DFT results

formula & symmetry & system & theory & remark & maximum zone-center phonon frequency (no LO-TO splitting) [1/cm] \\
\hline
Mg4Se3Te & R3m & - & BEEF-vdW & without LO-TO splitting & 319 \\
SiTe & #36 & (010)-plane biaxial strain: -2% & rev-vdW-DF2 & without LO-TO splitting & 511 \\